Simulation summary

With LAK on r2SCAN geometries, we obtain for an In atom (bonded to 5 O; to 6 O without the defect; 3.84 Å from the defect) at interstitial H (charge -1; as a hydroxyl; nearest metals In at 2.4 Å, In at 2.5 Å, In at 2.5 Å, In at 2.9 Å and Ga at 3.2 Å) in amorphous ternary oxide containing indium and gallium in a mole ratio of 2 to 1 (remark: such values missed their lab check, which had only other elements; a learned potential made the glass; it may ionize in a larger cell; metals trap two of the electrons, and in HSE06 such forms are almost never as stable as charge +1; includes a lasting rearrangement of the glass) a ¹¹⁵In C_Q of 144 MHz.

Calculations on an In atom (bonded to 6 O; 3.95 Å from the defect) at an O vacancy holding one H (charge -1; as H on metal; the missing O was bonded to 2 In, 1 Ga and 1 Zn; nearest metals Zn at 1.8 Å, Ga at 2.0 Å, In at 2.2 Å, In at 2.6 Å and In at 3.3 Å) in amorphous multicomponent oxide with In, Ga and Zn cations in a mole ratio of 3:2:1 with DFT (r2SCAN) (remark: such values missed their lab check, which had only other elements; a learned potential made the glass; it may ionize in a larger cell; metals trap two of the electrons, and in HSE06 such forms are almost never as stable as charge +1; includes a lasting rearrangement of the glass) yield a ¹¹⁵In C_Q of 147 MHz and an asymmetry parameter η of the electric field gradient tensor of 0.72.

With HSE06 on r2SCAN geometries, we obtain for an In atom (bonded to 5 O; 3.96 Å from the defect) at an O vacancy (charge 0; the missing O was bonded to 1 In, 1 Ga and 2 Zn; nearest metals Ga at 1.4 Å, Zn at 1.6 Å, Zn at 1.7 Å, In at 2.7 Å and Zn at 3.3 Å) in amorphous multicomponent oxide with In, Ga and Zn cations in a mole ratio of 5:1:6 (remark: such values missed their lab check, which had only other elements; a learned potential made the glass) a ¹¹⁵In C_Q of -279 MHz.

With HSE06 on r2SCAN geometries, we obtain for an In atom (bonded to 5 O at 2.06 to 2.21 Å) in amorphous In2O3 (defect-free, quenched sample 7) (remark: such values missed their lab check, which had only other elements; a learned potential made the glass) a ¹¹⁵In C_Q of -200 MHz.

With DFT (r2SCAN), we obtain for an In atom (bonded to 6 O; 2.68 Å from the defect) at an O vacancy holding one H (charge -1; as H on metal; the missing O was bonded to 4 In; nearest metals In at 2.0 Å, In at 2.2 Å, In at 2.3 Å, In at 2.4 Å and Zn at 3.3 Å) in amorphous ternary oxide containing indium and zinc in a mole ratio of 5 to 1 (remark: such values missed their lab check, which had only other elements; a learned potential made the glass; it may ionize in a larger cell; metals trap two of the electrons, and in HSE06 such forms are almost never as stable as charge +1) a ¹¹⁵In C_Q of -67 MHz and an asymmetry parameter η of the electric field gradient tensor of 0.56.

With DFT (r2SCAN), we obtain for an In atom (bonded to 6 O; 3.98 Å from the defect) at an O vacancy (charge 0; the missing O was bonded to 2 In, 1 Ga and 1 Zn; nearest metals Ga at 1.4 Å, In at 2.0 Å, In at 2.2 Å, Zn at 2.6 Å and Ga at 3.2 Å) in amorphous multicomponent oxide with In, Ga and Zn cations in a mole ratio of 3:1:1 (remark: such values missed their lab check, which had only other elements; a learned potential made the glass; it may ionize in a larger cell) a ¹¹⁵In C_Q of 211 MHz and an asymmetry parameter η of the electric field gradient tensor of 0.49.

Calculations on an In atom (bonded to 5 O; 3.51 Å from the defect) at an O vacancy with one H 2.7 Å away (charge -1; as H on metal; the missing O was bonded to 3 In; the metals nearest to the vacant site are Ga at 1.6 Å, In at 2.1 Å, In at 2.1 Å, In at 2.2 Å and In at 3.9 Å) in amorphous multicomponent oxide with In, Ga and Zn cations in a mole ratio of 10:1:1 with LAK on r2SCAN geometries (remark: such values missed their lab check, which had only other elements; a learned potential made the glass; it may ionize in a larger cell; metals trap two of the electrons, and in HSE06 such forms are almost never as stable as charge +1) yield a ¹¹⁵In C_Q of 184 MHz.

Calculations on an In atom (bonded to 5 O and 1 H; to 5 O without the defect; 2.00 Å from the defect) at an O vacancy with one H 5.5 Å away (charge +1; as H on metal; the missing O was bonded to 1 In and 2 Ga; the metals nearest to the vacant site are Ga at 1.8 Å, Ga at 2.1 Å, In at 2.3 Å, Ga at 2.8 Å and Ga at 3.3 Å) in amorphous multicomponent oxide with In, Ga and Zn cations in a mole ratio of 2:3:1 with LAK on r2SCAN geometries (remark: such values missed their lab check, which had only other elements; a learned potential made the glass) yield a ¹¹⁵In C_Q of 83 MHz.

With LAK on r2SCAN geometries, we obtain for an In atom (bonded to 6 O; 2.62 Å from the defect) at an O vacancy (charge +2; the missing O was bonded to 4 In; nearest metals In at 2.1 Å, In at 2.3 Å, In at 2.5 Å, In at 2.6 Å and In at 3.3 Å) in amorphous In-Zn oxide (In:Zn = 2:1) (remark: such values missed their lab check, which had only other elements; a learned potential made the glass) a ¹¹⁵In C_Q of -211 MHz.

Calculations on an In atom (bonded to 5 O; to 6 O without the defect; 2.46 Å from the defect) at an O vacancy with one H 4.6 Å away (charge -1; as H on metal; the missing O was bonded to 3 In and 1 Zn; the metals nearest to the vacant site are In at 1.7 Å, In at 2.3 Å, In at 2.5 Å, In at 2.5 Å and Zn at 3.5 Å) in amorphous ternary oxide containing indium and zinc in a mole ratio of 1 to 1 with LAK on r2SCAN geometries (remark: such values missed their lab check, which had only other elements; a learned potential made the glass; it may ionize in a larger cell; metals trap two of the electrons, and in HSE06 such forms are almost never as stable as charge +1) yield a ¹¹⁵In C_Q of -161 MHz.

Calculations on an In atom (bonded to 6 O at 2.07 to 2.52 Å) in amorphous In-Ga oxide (In:Ga = 3:1) (defect-free, quenched sample 7) with DFT (r2SCAN) (remark: such values missed their lab check, which had only other elements; a learned potential made the glass) yield a ¹¹⁵In C_Q of -165 MHz and an asymmetry parameter η of the electric field gradient tensor of 0.78.

Calculations on an In atom (bonded to 5 O; 2.63 Å from the defect) at interstitial H (charge -1; as a hydroxyl; nearest metals Ga at 2.4 Å, Ga at 2.4 Å, Ga at 2.5 Å, In at 2.6 Å and Ga at 3.1 Å) in amorphous ternary oxide containing indium and gallium in a mole ratio of 1 to 2 with LAK on r2SCAN geometries (remark: such values missed their lab check, which had only other elements; a learned potential made the glass; metals trap two of the electrons, and in HSE06 such forms are almost never as stable as charge +1; includes a lasting rearrangement of the glass) yield a ¹¹⁵In C_Q of 74 MHz.